CuAl (C2/m), antisite disorder, chemical long-range order 0.90 on a scale from 0 for random to 1 for ordered by DFT (PBEsol) -> theoretical density 5.49 g/cc, relative volume difference from the pristine crystal with the same number of sites (uncertain by 0.5 percentage points or more) 0.6 %
solid Al(C7H9O2)3 (C7H9O2 has SMILES CC(=O)C1=C([O-])CCC1), P21/c phase, molecular solid, 4 formula units in each primitive cell by rev-vdW-DF2 -> crystal density 1.429 g/cc, lattice constant along the unique axis 15.445 Å
Ca-substituted polar orthorhombic HfO2 with Ca on 3.12% of cation sites and 1.56% of the O sites vacant to compensate it, (001) layer biaxially strained by +3%, one Hf31CaO63 quasirandom cell, no configurational averaging by r²SCAN+rVV10 -> calculated density 9.829 g/cc, effective polar phonon frequency 268 cm-1
monoclinic ZrO2 (P21/c) alloyed with In and Nb at 12.5% and 12.5% of the metal sites, respectively, zero stress, one Zr24In4Nb4O64 special quasirandom structure (SQS) by r²SCAN+rVV10 -> calculated density 6.036 g/cc, effective polar phonon frequency 337 cm-1
P21/c HfO2 with 18.8% of the cations replaced by Er, charge-balanced by O vacancies at 4.69% site concentration, zero stress, one Hf26Er6O61 special quasirandom structure (SQS) by r²SCAN+rVV10 -> calculated density 9.763 g/cc, effective polar phonon frequency 335 cm-1
tetragonal (P42/nmc) Hf0.5Zr0.5O2 with Y on 6.25% of the cation sites and compensating vacancies on 1.56% of the O sites, clamped to the polar phase's (111) plane at -3% biaxial strain, in its own lowest orientation, one quasi-random Hf15Zr15Y2O63 cell by r²SCAN+rVV10 (remark: the tetragonal cell is distorted, and is tetragonal only on average) -> calculated density 7.887 g/cc, effective polar phonon frequency 315 cm-1
Ti (P63/mmc), randomly placed interstitial H atoms, defect-to-lattice-site ratio 6.2:100 by DFT (PBEsol) -> theoretical density 4.73 g/cc, relative volume difference from the pristine crystal with the same number of sites (uncertain by 0.5 percentage points or more) 0.5 %
monoclinic HfO2 (P21/c) alloyed with Sc and Ta at 6.25% and 6.25% of the metal sites, respectively, zero stress, one Hf28Sc2Ta2O64 special quasirandom structure (SQS) by r²SCAN+rVV10 -> calculated density 9.871 g/cc, effective polar phonon frequency 346 cm-1